DFT results

1. C7H10NO5P (space group P-1): r2SCAN+D3(BJ) d_max from N to its first coordination shell 1.044 angstrom
2. C6H8B2Te4 (space group P-1), under an applied pressure of 0.5 GPa: r2SCAN+D3(BJ) hole effective mass (harmonic mean over directions) 1.251 mₑ
3. La1 Mg2 O6 Ta1 (space group R-3): GGA-PBEsol atomic volume 12.8 A^3/atom
4. L10 CoNi, Cmmm starting structure: RPA@PBEsol (remark: doubtful: it includes the strain energy of another functional's geometry) energy per atom referenced to the P4/mmm structure 0.24 meV/atom
5. ordered Mo0.5W0.5C (space group P-6m2), lattice parameters set to NbMoC2 values: r2SCAN meta-GGA Debye temperature (elastic) 677.5 K
6. Ag1 Ca2 Pd4 Sb3 (space group P-4m2): GGA-PBEsol bulk elastic modulus 89 GPa
7. Ga3 In3 P2 Sb4 (space group Cm), biaxially strained by -3% in the (001) plane: GGA-PBEsol d_max from P to its first coordination shell 2.581 angstrom, ε⊥ (normal to the (001) plane) 1.786 %
8. Cu2 Lu3 Mg1 Rh3 (space group Amm2): r2SCAN meta-GGA d_max from Rh to its first coordination shell 2.885 angstrom
9. C2 Hf1 Pb2 V3 (space group P3m1): r2SCAN meta-GGA a-axis lattice constant 3.243 angstrom, c 13.37 angstrom, volumetric mass density 10.50 g cm⁻³, ⟨dNN⟩ 2.318 angstrom
10. Al2 Co4 Ni1 Pt1 (space group Cmmm): DFT-LDA net magnetic moment μ 0.64 μB per atom
11. NaLiPb2Cl6 (space group R3): GGA-PBEsol hole effective mass (harmonic mean over directions) 2.016 mₑ, modulus of rigidity (Hill average) 7.95 GPa, E_VRH 21.21 GPa, C11 33.61 GPa, C12 20.56 GPa
12. C4 Hf1 Si1 Ti2 (space group P3m1): GGA-PBEsol hole effective mass (harmonic mean over directions) 1.141 mₑ